Computed values

compound, symmetry, case, method, remark, ΔH relative to P31 [meV/atom]
triclinic C2H5NO2, P1, under an applied pressure of 4 GPa, mBEEF, doubtful: it includes the strain energy of another functional's geometry, 1.87